Calculated properties

According to SevenNet-l3i5 (machine-learned potential), CoIrGe2Si2 in R-3m, #166 has a bulk modulus of 145 GPa. According to SevenNet-0 (machine-learned potential), Mg3Cd5O8 in Pm, #6 has a bulk modulus of 98 GPa. According to SevenNet-0 (machine-learned potential), Co3Cu4Al in P3m1, #156 has a bulk modulus of 155 GPa. According to LDA, trigonal Te in P3121 has a bulk modulus of 41 GPa. As measured, Te (P3121) has a bulk modulus of 23 GPa (298 K, isothermal). At the PET-OMat-S (machine-learned potential) level, WMoO6 in P4/mmm, #123 shows a bulk modulus of 206 GPa. According to PET-OMat-S (machine-learned potential), Al4PAs2Sb in Amm2 has a bulk modulus of 63 GPa. According to PET-MAD-S 1.6 (machine-learned potential), TaW in Pm-3m, #221 has a bulk modulus of 187 GPa. At the PBEsol level, ScGaAl2N4 in Cm, #8 shows a bulk modulus of 179 GPa. According to PET-OMat-S (machine-learned potential), Cu6GaBi in P-6m2, #187 has a bulk modulus of 99 GPa. At the rigid-ion Morse (force field) level, Ba2ZrSnO6 in Fm-3m shows a bulk modulus of 166 GPa. According to MACE-MPA-0 (machine-learned potential), C15 Laves phase BaPd2 in Fd-3m, #227 has a bulk modulus of 67 GPa. At the PET-OMat-S (machine-learned potential) level, Al2Ru in Fm-3m shows a bulk modulus of 128 GPa. At the PET-OMAD-S (machine-learned potential) level, Mg2CdPAs in P3m1, #156 shows a bulk modulus of 60 GPa. At the PBEsol level, dhcp Pd shows a bulk modulus of 204 GPa. When Pd (Fm-3m) is measured, the bulk modulus is 180.8 GPa (300 K). At the PET-MAD-S 1.6 (machine-learned potential) level, InAlPAs in Pmm2, #25 shows a bulk modulus of 67 GPa. According to LDA, GeSSe in P3m1, #156 has a bulk modulus of 40 GPa.